Calculated properties

## Ti3Li3Cl14 (P1)
r2SCAN+rVV10 results
ρ: 2.32 g/cm3
formation energy with respect to competing phases: 31 meV atom⁻¹
cohesive energy per atom: 3.85 eV per atom

## MoWCaO7 (P1)
r2SCAN results
ρ: 5.42 g/cm3
formation energy with respect to competing phases: 55 meV atom⁻¹
cohesive energy per atom: 6.08 eV per atom

## ilmenite-type NiMnO3 (R-3)
r2SCAN+U results
ρ: 5.67 g/cm3
formation energy with respect to competing phases: -42 meV atom⁻¹

## CaCdSe2O6 (R-3)
r2SCAN results
ρ: 4.74 g/cm3
cohesive energy per atom: 3.97 eV per atom

## WReB2 (Amm2)
r2SCAN results
ρ: 16.00 g/cm3
formation energy with respect to competing phases: 161 meV atom⁻¹
cohesive energy per atom: 7.19 eV per atom
electronic DOS g(E_F): 0.39 per eV per atom

## La3InB (Pm-3m)
r2SCAN results
ρ: 5.89 g/cm3
formation energy with respect to competing phases: 196 meV atom⁻¹
cohesive energy per atom: 4.35 eV per atom
electronic DOS g(E_F): 1.05 per eV per atom

## MnNa2Cl6 (R-3)
r2SCAN+rVV10 results
ρ: 2.56 g/cm3
cohesive energy per atom: 3.14 eV per atom

## Li3BAs2Se8 (P1)
r2SCAN results
ρ: 3.94 g/cm3
cohesive energy per atom: 3.10 eV per atom

## Ni3K4F12 (I4/mmm)
r2SCAN+U results
ρ: 3.65 g/cm3
formation energy with respect to competing phases: 33 meV atom⁻¹
electronic DOS g(E_F): 0.07 per eV per atom

## YTa3N4 (P63/mmc)
r2SCAN results
ρ: 12.57 g/cm3
formation energy with respect to competing phases: 78 meV atom⁻¹
cohesive energy per atom: 7.32 eV per atom
electronic DOS g(E_F): 0.02 per eV per atom

## Zr2IBr3 (Pm)
r2SCAN+rVV10 results
ρ: 5.51 g/cm3
cohesive energy per atom: 4.35 eV per atom

## SrY2Si6 (I41/amd)
r2SCAN results
ρ: 3.92 g/cm3
formation energy with respect to competing phases: 67 meV atom⁻¹
cohesive energy per atom: 4.73 eV per atom
electronic DOS g(E_F): 0.36 per eV per atom

## Y4Te3Se3 (R3m)
r2SCAN+D4 results
ρ: 5.16 g/cm3
formation energy with respect to competing phases: 101 meV atom⁻¹

## CrMnTe2I (Pnma)
r2SCAN results
ρ: 5.69 g/cm3
formation energy with respect to competing phases: 43 meV atom⁻¹
cohesive energy per atom: 3.07 eV per atom

## Ca4VO5 (R-3m)
r2SCAN+U+rVV10 results
ρ: 3.79 g/cm3
formation energy with respect to competing phases: 16 meV atom⁻¹

## Mn2FeCl6 (C2/m)
r2SCAN+U+rVV10 results
ρ: 3.12 g/cm3
formation energy with respect to competing phases: 1 meV atom⁻¹